Computed values

gaseous SO2Cl2, name: sulfuryl chloride | r2SCAN-D4//ωB97X-D3(BJ) (remark: not checked against measurements) | vertical ionization energy: 11.73 eV | adiabatic ionization potential: 11.50 eV | EA_v: 0.95 eV | E(neutral) − E(anion) at the anion's equilibrium geometry: 4.24 eV
hcp Ru(0001) / Rh2Si-terminated MnP-type RhSi(101) junction, bottom-up, matched 12:3 in-plane cells, ≤ 2.1% lattice strain, aligned close-packed directions | DFT-r2SCAN (remark: an idealized interface) | vertical spacing between the top Ru plane and the bottom RhSi plane: 2.44 Å | shortest cross-interface Ru-Si distance, bottom Ru to top RhSi: 2.33 Å | shortest cross-interface Ru-Rh distance, bottom Ru to top RhSi: 2.66 Å
Hf(NEt2)4 adsorbed on bare Mo(110), coverage 0.65 per nm², intact | vdW-DF2 | closest bonding distance of adsorbate N to surface Mo: 2.53 Å
reaction Al(CH3CH(CH2)CH3)3* → Al(CH3CH(CH2)CH3)2* + CH3CH(CH2)CH3* on Al-terminated θ-CuAl2(001) precovered with 21.9 Cu per nm², A = 1.83 nm² | harmonic transition-state theory on rev-vdW-DF2 (remark: this method missed its lab check on clean surfaces' barriers; the layer has a lower arrangement that the search missed; the layer is metastable; may be too fast, as any rise to the separated fragments isn't counted) | log10(k_f/s⁻¹) at 200 °C: 10.8 | log10(k_f/s⁻¹) at 300 °C: 11.2 | log10(k_f/s⁻¹) at 400 °C: 11.5 | log10 of the reactive uptake coefficient per gas-surface collision at T = 300 °C: 0.0
bond scission of adsorbed Al(C2H5)2F that gives Al(C2H5)F* and C2H5* on the Al-terminated (100) surface of RuAl | rev-vdW-DF2 (remark: this method missed its lab check) | energy barrier for the surface reaction from the adsorbed initial state: 0.87 eV | transition-state energy referenced to the vapour-phase reactant: -1.21 eV
isolated neutral As–Nb atom pair, lowest state found, positive when the dipole vector (− to +) points toward Nb | scalar-relativistic r2SCAN | μ(R = 1.3 Å): -1.39 D | μ(R = 1.4 Å): -0.52 D | μ(R = 1.5 Å): 0.22 D | μ(R = 1.6 Å): 1.44 D | μ(R = 1.8 Å): 2.67 D | μ(R = 2 Å): 3.51 D
free-standing (001) slab of tetragonal (P42/nmc) HfO2 with 6 cation layers, nitrogen incorporated at both surfaces, 1 × (2 N replacing 3 O) per side in each 25 Å² surface cell, axes of the 3.6 × 3.6 × 5.2 Å cell | LDA on r2SCAN+rVV10 geometries (remark: not checked against measurements) | E_rel of the parent crystal (reference: bulk monoclinic P21/c): 114.6 meV per cation
amorphous InGaZnO4 quenched at 270 K/ps, O atom (bonded to 2 Ga and 1 Zn; 2.99 Å from the defect) at an O vacancy holding two H (charge 0; as two H on metals; the missing O was bonded to 2 In and 1 Ga; nearest metals Ga at 1.8 Å, In at 2.3 Å, Zn at 2.8 Å, In at 2.9 Å and Zn at 3.5 Å) | HSE06 on r2SCAN geometries (remark: such values missed their lab check; a learned potential made the glass; includes a lasting rearrangement of the glass) | ¹⁷O C_Q: 5.62 MHz
the gas-phase reaction ScCp2(vinyl) → ScCp2 + vinyl | a collision-limit estimate on PBE0-D3(BJ) (remark: not checked against measurements) | maximum possible log10 k∞ at 200 °C, k∞ in s⁻¹: -12.2 | maximum possible log10 k∞ at 300 °C, k∞ in s⁻¹: -6.7 | maximum possible log10 k∞ at 400 °C, k∞ in s⁻¹: -2.9
a Ga dangling bond (backed by three N) near the interface of Si3N4 on the polar faces of Al0.25Ga0.75N, 0.6 Å into the Al0.25Ga0.75N from interface 1, the metal face, (0001), of Al0.25Ga0.75N against Si3N4, total charge 0, reaction: Ga• + H2 → Ga-H + H | r2SCAN+rVV10 (remark: one path at one site in one model; the released atom ends up bonded, not free; an end point may not be fully relaxed; more than one step, with one saddle converged; the path dips below its start; not checked against measurements) | forward activation energy: 0.29 eV
low-cristobalite SiO2(101) surface with 4.9 F per 100 Å², etch step (*O)3SiF + HCl(g) → (*O)2SiClF + *OH (HCl breaking the Si-O back bond), in-plane cell area of 1.63 nm² | r2SCAN+rVV10 | equilibrium length of the product's new Si-Cl bond: 2.04 Å | equilibrium length of the product's new O-H bond: 0.96 Å
monoclinic zirconium oxide, interstitial Zr (Zr_{i}), charge +1, spin 1/2, about C1 symmetry, nucleus: Zr with 7 O at 2.13 to 2.44 Å and 2 Zr at 2.57 to 2.76 Å, part of the defect and with the most spin | DFT-HSE06 (remark: hardly checked against measurements for such a metal; much of the isotropic part may be the PAW potential's error; the isotropic part is numerically unsure by about 3 MHz; the orbital term is left out, and may be large; the isotropic part lacks core polarization) | zirconium-91 principal hyperfine coupling (smallest in magnitude): -16.3 MHz | zirconium-91 principal hyperfine coupling (intermediate in magnitude): -20.7 MHz | largest-magnitude principal value of the ⁹¹Zr hyperfine tensor: -73.7 MHz